Task: estimate the r2SCAN+rVV10 result for tetragonal Fr2TaOCl5 in I4mm, tetragonal.
Answer: hole mass (in the ab plane) 3.0 m_e and hole mass (along c) 4.5 m_e

Q: What does r2SCAN meta-GGA give for orthorhombic Li3CuSe2 in Ibam, orthorhombic?
A: The hole mass (along c) is 0.76 m_e, the hole mass (along b) is 1.7 m_e and the hole mass (along a) is 1.9 m_e.

Task: estimate the r2SCAN+rVV10 result for monoclinic RbCdPuS3 in P21/m, monoclinic.
Answer: hole mass (along b) 0.42 m_e and hole mass (along a) 5.6 m_e

Q: What does r2SCAN meta-GGA give for monoclinic Ca2LaAgS4 in P2/m, monoclinic?
A: The hole mass (at 2° from [101]) is 0.85 m_e, the hole mass (along b) is 1.3 m_e and the hole mass (along [10−1]) is 7.7 m_e.

Q: What does r2SCAN+rVV10 give for monoclinic Cs2NpO2Se2 in C2/m, monoclinic?
A: The hole mass (at 17° from a) is 2.3 m_e, the hole mass (along b) is 4.5 m_e and the hole mass (at 17° from the normal to the ab plane) is 6.2 m_e.

Task: estimate the r2SCAN+rVV10 result for rhombohedral K3Na3ScCl8 in R-3m, rhombohedral.
Answer: hole mass (in the ab plane) 23 m_e

Task: estimate the r2SCAN+U result for orthorhombic KFeO2 in Pbca, orthorhombic.
Answer: hole mass (along c) 9.8 m_e and hole mass (along a) 17 m_e

Task: estimate the r2SCAN+rVV10 result for triclinic C12H16F4O4 in P-1, triclinic.
Answer: hole mass (at 19° from [111]) 18 m_e and hole mass (at 13° from [11−1]) 39 m_e

Q: What does r2SCAN meta-GGA give for wakefieldite-(Nd) (NdVO4)?
A: The hole mass (in the ab plane) is 3.5 m_e and the hole mass (along c) is 7.2 m_e.

Task: estimate the r2SCAN+rVV10 result for monoclinic BaYCuTe3 in P21/m, monoclinic.
Answer: hole mass (along b) 0.31 m_e, hole mass (at 14° from [101]) 1.9 m_e and hole mass (at 12° from [10−1]) 9.6 m_e

Q: What does r2SCAN meta-GGA give for trigonal ZnBeS2 in P3m1, trigonal?
A: The hole mass (in the ab plane) is 0.85 m_e and the hole mass (along c) is 1.9 m_e.

Q: What does r2SCAN meta-GGA give for Pb2HgF6 in Immm?
A: The hole mass (along a) is 3.7 m_e, the hole mass (along b) is 7.2 m_e and the hole mass (along c) is 9.9 m_e.

Task: estimate the r2SCAN meta-GGA result for Cu3PS4 in Pmn21.
Answer: hole mass (along a) 0.77 m_e, hole mass (along b) 1.2 m_e and hole mass (along c) 1.4 m_e

Task: estimate the r2SCAN meta-GGA result for monoclinic Sr3MoN4 in C2/c, monoclinic.
Answer: hole mass (at 14° from a) 8.9 m_e, hole mass (along b) 18 m_e and hole mass (at 14° from the normal to the ab plane) 22 m_e

Task: estimate the r2SCAN meta-GGA result for monoclinic KLiCd3O4 in Cm, monoclinic.
Answer: hole mass (along b) 2.3 m_e, hole mass (along c) 3.4 m_e and hole mass (normal to the bc plane) 4.7 m_e

Q: What does r2SCAN+U give for orthorhombic La3MoO7 in P212121, orthorhombic?
A: The hole mass (along b) is 2.4 m_e, the hole mass (along a) is 18 m_e and the hole mass (along c) is 47 m_e.